crystal	symmetry	system	method	result
potassium calcium fluoride fluoroperovskite	Pm-3m	temperature: 300	self-consistent phonons (a learned potential corrected by PBEsol, on DFT's structure as the potential relaxed it when warm)	temperature from which it is stable by SCPH in a potential corrected to PBEsol 930 K
LiCaCl3	R-3c	-	self-consistent phonons (a learned potential corrected by PBEsol, on DFT's structure as the potential relaxed it when warm)	temperature from which it is stable by SCPH in a potential corrected to PBEsol 790 K; static frequency of the softest mode that doubles the cell at 300 K by SCPH in a potential corrected to PBEsol -32 cm⁻¹; static frequency of the lowest optical mode at Γ at 300 K by SCPH in a potential corrected to PBEsol -36 cm⁻¹; lowest static frequency in the superlattice at 300 K by SCPH in a potential corrected to PBEsol -36 cm⁻¹; volume at 300 K by SCPH in a potential corrected to PBEsol 24.67 Å³ per atom; anharmonicity σ at 300 K by SCPH as relaxed by a learned potential corrected to PBEsol 0.48